Computed values

Crystal & Space group & Case & Method & Remark & Result \\
\hline
Ga$_5$Sc$_3$O$_{12}$ & P2$_1$/m & - & HSE06 & - & energy of formation -2.63 eV per atom \\
LiC$_{32}$O$_4$N$_2$H$_{33}$ & P1 & - & GW (G0W0@r2SCAN) & - & calculated band gap 4.43 eV \\
Ta$_2$Sn$_3$Zn$_2$O$_{13}$ & P$\bar{1}$ & (01$\bar{2}$) slab & r2SCAN & - & surface energy 1.40 J/m² \\
Bi$_2$Co$_2$VSc & I$\bar{4}$2d & - & r2SCAN & - & density 9.59 g/cm³; energy above competing phases 181 meV/atom; cohesive energy 3.94 eV/atom \\
VSnO$_4$ & Cmmm & - & HSE06 & - & volume 10.8 Å³ per atom \\
beta-GaS & - & - & r2SCAN+rVV10 & - & exfoliation energy 15.4 meV/Å²; exfoliation energy without the dispersion term 2.5 meV/Å² \\
ordered Sn$_{0.1}$Ge$_{0.9}$ & P$\bar{1}$ & - & r2SCAN+rVV10 & - & shear modulus 51 GPa; Young's modulus 122 GPa \\
ThKAsSe & R3m & - & r2SCAN & - & volume 31.8 Å³ per atom \\
Mn$_{14}$CuSe$_{14}$At & I$\bar{4}$ & - & r2SCAN & - & largest atomic moment 4.26 μB; magnetisation 0.00 T; lead of parallel spins over the best other order -124 meV per magnetic atom \\
VO$_2$F & P2$_1$/c & - & r2SCAN+rVV10 & - & energy of formation -2.65 eV per atom \\
CrV2Te3 & P63/mcm & - & r2SCAN+rVV10 & - & net moment 0.67 μB per atom \\
V$_2$NiF$_{12}$ & R$\bar{3}$ & - & optB86b-vdW & the magnetic order is undecided & net moment 0.13 μB per atom \\
Y3AuO6 & P-1 & - & r2SCAN & - & net moment 0.00 μB per atom \\
MoSbAsTe$_2$ & P3m1 & - & HSE06+D3 & - & calculated band gap 0.00 eV \\
In$_2$SeS$_2$ & Fddd & chlorine replacing sulfur & derived from HSE06, and from a hydrogen-like model (on r2SCAN's band mass), and from the study of a defect (r2SCAN, against HSE06's band edges) & - & formation energy of the ionised donor at the conduction-band bottom 0.28 eV \\
Al$_7$NaGe & P4/nmm & - & r2SCAN+rVV10 & - & bulk modulus 67 GPa \\
Ti$_3$C & R$\bar{3}$m & (01$\bar{1}$8) slab & PBEsol & - & surface energy 2.27 J/m² \\
In$_2$Ni$_3$Sb & Cmcm & - & r2SCAN & - & bulk modulus 117 GPa \\
Y2C electride & R-3m & - & r2SCAN & - & density 4.53 g/cm³; energy above competing phases -65 meV/atom; cohesive energy 5.70 eV/atom; states at Fermi level 0.41 per eV per atom \\
Ir$_2$SiO$_5$ & P$\bar{1}$ & - & HSE06 & - & energy of formation -1.28 eV per atom \\
SrAl2ThO6 & I4/mmm & (112) surface & r2SCAN & - & surface energy 1.69 J/m² \\
Al$_{17}$WZr$_{36}$C$_{18}$ & P$\bar{6}$m2 & - & r2SCAN & - & density 5.52 g/cm³; energy above competing phases 78 meV/atom; cohesive energy 6.41 eV/atom; states at Fermi level 0.37 per eV per atom \\
AgTa2F12 & P-1 & - & HSE06 & - & calculated least direct gap 3.24 eV \\
CsSn7Se14 & P-3 & - & r2SCAN+rVV10 & - & density 4.34 g/cm³; cohesive energy 3.36 eV/atom; states at Fermi level 0.225 per eV per atom \\